Simulation summary

formula  case  method  remark  isotropic ²⁹Si hyperfine coupling a [MHz]  axial ²⁹Si hyperfine coupling b (A∥ = a + 2b) [MHz]
diamond cubic silicon  Pt-Sn pair (PtSi–SnSi), charge +1, spin 1/2, about Cs symmetry, nucleus: Si with 3 Si at 2.34 to 2.36 Å and 1 Pt at 2.35 Å, with the most spin  HSE06  the isotropic part lacks core polarization  -64.3  -27.4
zinc blende silicon carbide  Cu-on-Si substitution (CuSi), 3C polytype, charge +1, spin 1, about C3v symmetry, nucleus: Si with 4 C at 1.88 to 1.89 Å, 3.06 Å from the atom with the most spin, mean of 3 alike  DD-PBE0 on HSE06 geometries  the isotropic part lacks core polarization  7.82  0.15